Simulation summary

At the harmonic transition-state theory on optB88-vdW//rev-vdW-DF2 level, the reaction Rh(cod)* + O* → Rh(cyclo[CH2CH2CHCHCH2CHCHCH])* + OH* on Rh(211) (cod: 1,5-cyclooctadiene) (remark: the same calculation in rev-vdW-DF2 missed its lab check on barriers) shows a log10 of the forward rate constant in s⁻¹ (200 °C, per site at unit coverages) of 2.1, a log10 of the forward rate constant in s⁻¹ (300 °C, per site at unit coverages) of 4.0, a log10 of the forward rate constant in s⁻¹ (400 °C, per site at unit coverages) of 5.3 and a log10 of the backward rate constant in s⁻¹ (300 °C, per site at unit coverages) of 2.1.